Simulation summary

- ZnAu₂At₄ [I4̄2m]: HSE06 theoretical min. direct gap 1.005 eV
- ordered MgSiP₀.₅As₁.₅ [C2], S_P defect, 1 in 4: r²SCAN-L (remark: doubtful: it includes the strain energy of another functional's geometry) ΔE_sub 0.43 eV
- In₂AuPd₈ (110) surface [C2/m], 7.7 Å film: vdW-DF-cx theoretical bandgap 0.00 eV
- RuTa₃ [P4/mmm]: r²SCAN theoretical bandgap 0.00 eV
- Pb₆Te₃Se₂S [Pmm2]: PET-OMat-S (machine-learned potential) V/N 32.4 Å³ per atom
- ω-tungsten diboride, Ta_W defect, 1 in 16: PET-OMat-S (machine-learned potential) ΔE_sub -0.88 eV
- melilite-type CuBa₂Ge₂O₇ (100) surface, 8.5 Å film: r²SCAN+rVV10 largest local magnetic moment (spin contribution) 0.574 Bohr magnetons
- Ga4NP2As [P3m1], (11-20) surface, 5.6 Å film: PET-OMat-S (machine-learned potential) surface energy 0.46 J/m^2
- Zn₃AuPd₅Mg₃ [Imm2]: PBEsol (remark: doubtful: the cell and its end members may not have kept one structure) ΔE_mix vs. I4/mmm MgPd₂Zn and I4/mmm MgAu₂Zn 1.765 meV/atom
- SnCuScS₃ (110) surface [Cmc2₁], 3.6 Å film: r²SCAN+SOC E_vac − E_CBM 3.38 eV
- L12 InNi₃ (311) surface, 4.4 Å film: PBEsol+DMFT maximum dynamically screened moment of a d shell in the paramagnetic state 0.408 Bohr magnetons, largest instantaneous d-shell magnetic moment 1.018 Bohr magnetons, quasiparticle mass renormalisation 2.262
- D022 vanadium trialuminide [I4/mmm], Si_V defect, 1 in 9: r²SCAN+SOC D(E) averaged from about 0.4 eV below to about 0.4 eV above E_F 0.396 states/eV per atom
- Pd₃PtLa₄ [Pmm2]: PET-OMat-S (machine-learned potential) K_0 67 GPa
- Au₂Sc₃Mg (110) surface [P4/mmm], 9.7 Å film: MS-B86bl E_vac − E_F 3.71 eV
- GeSiC [P3̄m1]: LAK D(E) averaged from about 0.4 eV below to about 0.4 eV above E_F 0.056 states/eV per atom
- La₂CN₃Cl [Cmmm], V_La× defect (6-fold site), 28-atom cell: r²SCAN total spin moment per cell 1 Bohr magnetons, largest local magnetic moment (spin contribution) 0.192 Bohr magnetons
- CoFeSi [Pnma], Ir_Co defect, 25% Ir: PBEsol+DMFT maximum dynamically screened moment of a d shell in the paramagnetic state 1.389 Bohr magnetons, largest instantaneous d-shell magnetic moment 2.090 Bohr magnetons
- ZnAg₅Sb [P4/mmm], Ni_Zn defect, 1 in 4: r²SCAN+rVV10 D(E) averaged from about 0.4 eV below to about 0.4 eV above E_F 0.388 states/eV per atom
- ordered BiSbS₁.₅Te₁.₅, Bi_Te× defect (next to 2 Bi and 1 Sb) in a sheet, 20-atom cell: HISS theoretical maximum gap around the Fermi energy 0.952 eV, theoretical E_gap (HOMO-LUMO) 0.000 eV
- Zr5Pb3 [P63/mcm], Ti substituting for Zr (8-fold site), 1 in 20: r²SCAN+SOC D(E) averaged from about 0.4 eV below to about 0.4 eV above E_F 0.666 states/eV per atom
- CuSr [Pnma], V_Cu× defect (site 2 of 2), 32-atom cell: PBEsol D(E) averaged from about 0.4 eV below to about 0.4 eV above E_F 0.569 states/eV per atom
- ZnCu₂SiSSe₃ [Cm]: LDA effective mass of electrons 0.10 m₀
- Ni₂PtFe₃ (100) surface [Cmmm], 5.4 Å film: PBEsol surface energy 2.64 J/m^2
- ordered Zr₀.₅Ti₀.₅Se₁.₂₅Te₀.₇₅ [P1], V_Zr× defect (next to 4 Se and 2 Te), 36-atom cell, from the pure elements: HSE06+D3(BJ) (remark: doubtful: it includes the strain energy of another functional's geometry) energy of formation 6.17 eV
- barium polonide (BaPo) [Fm3̄m]: r²SCAN K_0 28 GPa
- Ba₂GeBi₂ (010) surface [C2/m], 6.9 Å film: PBEsol theoretical min. direct gap 0.326 eV
- Tl₅LaTe₄ (010) surface [C2/m], 9.2 Å film: N12 valence band maximum below the vacuum level 4.12 eV
- AuPdPt₂Ba₆ [R3], Cu_Pt defect (site 1 of 2), 1 in 6: r²SCAN ΔE_sub 2.07 eV
- Au₂Ba (110) surface [I4₁/amd], 6.3 Å film: HSE06 theoretical bandgap 0.00 eV
- Pt₂SnV₂Se₁₀ [Cm], 2D sheet, 2 layers: rVV10 E_vac − E_F 5.53 eV
- Hf2AsP [R3m], (11-20) surface, 5.5 Å film: PBEsol D(E) averaged from about 0.2 eV below to about 0.2 eV above E_F 0.490 states/eV per atom
- φ-AgIn2 [I4/mcm], Ru substituting for In, 25% Ru: r²SCAN+D3(BJ) D(E) averaged from about 0.4 eV below to about 0.4 eV above E_F 0.507 states/eV per atom